Sr2PdO3 (Immm) by DFT (PBEsol) -> energy of formation -2.1 eV per atom
Ag<sub>3</sub>Zr (Pm-3m, #221) by r2SCAN meta-GGA -> energy of formation 0.2 eV per atom
CoCu5Al4 (P3m1) by HSE06 hybrid DFT (remark: doubtful: the run may have ended in a false, metastable or unconverged electronic or spin state) -> energy of formation 0.0 eV per atom
MgZn2Te3 (I-4m2) by r2SCAN meta-GGA (remark: doubtful: it includes the strain energy of another functional's geometry) -> energy of formation -0.7 eV per atom
C<sub>2</sub>Co<sub>4</sub>FeRuSc<sub>2</sub> (I4/mmm, #139) by SOGGA (remark: doubtful: it includes the strain energy of another functional's geometry) -> energy of formation -0.3 eV per atom
Al<sub>4</sub>Ru<sub>5</sub>Ta (P4/mmm, #123) by DFT-LDA (remark: doubtful: it includes the strain energy of another functional's geometry) -> energy of formation -0.6 eV per atom
AlCo<sub>2</sub>Ta<sub>2</sub> (P4/mbm, #127) by TPSS (remark: doubtful: it includes the strain energy of another functional's geometry) -> energy of formation -0.3 eV per atom
MgLaPd2 (R-3m) by r2SCAN meta-GGA -> energy of formation -0.8 eV per atom
CoFe<sub>7</sub> (Fm-3m, #225) by r2SCAN+rVV10 -> energy of formation 0.1 eV per atom
Mg<sub>2</sub>O<sub>6</sub>SiZr (R3, #146) by DFT-LDA (remark: doubtful: it includes the strain energy of another functional's geometry) -> energy of formation -3.2 eV per atom
NaNbO<sub>6</sub>PbSr (F-43m, #216) by BEEF-vdW -> energy of formation -2.1 eV per atom
Cr2Os (Fd-3m) by DFT (PBEsol) -> energy of formation 0.0 eV per atom
Ag<sub>3</sub>Cl<sub>6</sub>Rb (Cmmm, #65) by HSE06 hybrid DFT (remark: doubtful: it includes the strain energy of another functional's geometry) -> energy of formation -0.7 eV per atom
MgHf4N5 (I4/m) by DFT (PBEsol) -> energy of formation -1.9 eV per atom
Sc2AgCu2 (I4/mmm) by PET-MAD-S 1.6 (machine-learned potential) -> energy of formation -0.3 eV per atom
Au<sub>2</sub>MgZn (P4/mmm, #123) by RPA@r2SCAN -> energy of formation -0.4 eV per atom